HSE06 hybrid DFT gives a (11-20) slab of rhombohedral MnHgTe2 (#166) (d_slab = 3.8 Å) a magnetic moment of 1.25 Bohr magnetons per atom.
GGA-PBEsol predicts that a (110) film of TiVO4 (about 14 Å thick ({112} on the underlying tetragonal axes), with S for the outermost O) has a magnetic moment of 0.15 Bohr magnetons per atom.
HSE06 hybrid DFT predicts that a (010) slab of orthorhombic Mn2Co3Al (#65) (d_slab = 17.8 Å) has a magnetic moment of 1.80 Bohr magnetons per atom.
r²SCAN+rVV10 predicts that Sc4Mn4PbSi3 (I4mm) has a magnetic moment of 1.21 Bohr magnetons per atom.